NaCl-type hafnium(IV) carbide (at 8 GPa) was studied in PBE, where its average DOS within approximately ±0.2 eV of the Fermi level equals 0.136 states/eV per atom. Al2Cu in Immm was studied in rSCAN, where its average DOS within approximately ±0.2 eV of the Fermi level equals 0.321 states/eV per atom and its mean Fermi speed equals 11.38 10⁵ m/s. Within PBEsol, D019 Ti<sub>3</sub>Sn in P6<sub>3</sub>/mmc is found to have an average DOS within approximately ±0.2 eV of the Fermi level of 1.028 states/eV per atom. Within PBE, Al3Ag in P4/mmm (on the lattice of Ru3Ag) is found to have an average DOS within approximately ±0.2 eV of the Fermi level of 0.291 states/eV per atom and a mean Fermi speed of 10.82 10⁵ m/s. RhIrAl<sub>2</sub> in P4/mmm was studied in PBEsol, where its average DOS within approximately ±0.2 eV of the Fermi level equals 0.259 states/eV per atom, its mean Fermi speed equals 4.601 10⁵ m/s, its polycrystalline shear modulus in the Voigt-Reuss-Hill approximation equals 105.6 GPa, its Young's modulus (Voigt–Reuss–Hill average) equals 274.7 GPa, its elastic modulus C<sub>11</sub> equals 337.1 GPa and its elastic modulus C<sub>12</sub> equals 172.4 GPa. Within LDA, In<sub>2</sub>AlN<sub>2</sub>Sb in I-4m2 is found to have an average DOS within approximately ±0.2 eV of the Fermi level of 0.310 states/eV per atom. Within PBE, ordered Zr<sub>0.5</sub>Ti<sub>0.5</sub>N in P-6m2 is found to have an average DOS within approximately ±0.2 eV of the Fermi level of 0.273 states/eV per atom and a mean Fermi speed of 4.250 10⁵ m/s. CSi<sub>3</sub> in P-4m2 was studied in PBEsol, where its average DOS within approximately ±0.2 eV of the Fermi level equals 0.152 states/eV per atom and its mean Fermi speed equals 4.035 10⁵ m/s. Within r2SCAN, tantalum diarsenide in I4/mmm is found to have an average DOS within approximately ±0.2 eV of the Fermi level of 0.427 states/eV per atom, a mean Fermi speed of 9.304 10⁵ m/s, a polycrystalline shear modulus in the Voigt-Reuss-Hill approximation of 86.74 GPa, a Young's modulus (Voigt–Reuss–Hill average) of 218.8 GPa, an elastic modulus C<sub>11</sub> of 268.8 GPa and an elastic modulus C<sub>12</sub> of 111.5 GPa. L10 NiCu in P4/mmm was studied in PBE (remark: doubtful), where its average DOS within approximately ±0.2 eV of the Fermi level equals 1.142 states/eV per atom. fluorite-type cobalt disilicide was studied in optB88-vdW, where its average DOS within approximately ±0.2 eV of the Fermi level equals 0.354 states/eV per atom and its mean Fermi speed equals 7.307 10⁵ m/s. antiperovskite Ni<sub>3</sub>InN (on the lattice of Ni3CdN) was studied in PBE, where its average DOS within approximately ±0.2 eV of the Fermi level equals 0.345 states/eV per atom and its maximum spin magnetic moment on a single atom equals 0.000 μ_B.